Nb5Mn4Rh [P4/mmm, tetragonal] | r2SCAN meta-GGA | reflectance at 589 nm: 60.63 % | refractive index at 193 nm: 0.881 | extinction coefficient at 193 nm: 2.945
Ta3Co4Ge4 [Immm] | BEEF-vdW | formation energy: -0.2 eV/atom